Simulation summary

Formula & Symmetry & Case & Functional & Result \\
\hline
MnP-type platinum silicide & - & neutral interstitial hydrogen atom ($\mathrm{H_{i}}$), supercell of 32 atoms, under silicon-rich conditions & PBE & formation energy 1.60 eV \\
rock-salt TlBr & Fm-3m & (001) surface, 10.2 Å film & PBE0@PBE & ionization potential 6.52 eV \\
HfZrO4 & P-4m2 & neutral Zr vacancy, 24-atom cell, from the pure elements & PBE & formation energy 15.98 eV \\
TaNbN$_{2}$ & No. 187 & neutral niobium vacancy ($\mathrm{V_{Nb}}$), 36 atoms per supercell & PBE & mean outward shift of the defect site's first shell of neighbours 0.105 Å; largest shift of a host atom 0.158 Å \\
CuGaSe2 & P3m1 & Al substituting for Ga, 1 in 9 & PBEsol & density of states within about 0.4 eV of the Fermi level 0.206 states/eV per atom \\
hcp Ni & P63/mmc & (10-10) surface, 4.2 Å film & PBEsol & mean distance to the nearest neighbour 2.384 Å; distance between the film's outermost nuclei 2.447 Å; shortest distance between two atoms 2.384 Å \\
RuNiAl$_{2}$ & No. 123 & - & PBEsol & formation energy -0.69 eV per atom \\
Ru3Rh & Imm2 & - & PBE & density of states within about 0.4 eV of the Fermi level 0.981 states/eV per atom; Drude plasma energy (mean over directions) 7.409 eV; resistivity times mean free path, ρλ (mean over directions) 5.209 10⁻¹⁶ Ω m²; energy of mixing from Ru and Rh in the P63/mmc structure 3.592 meV/atom \\